DFT results

With HSE12s, we obtain for ReAlB4 in No. 191 a calculated band gap of 0.00 eV.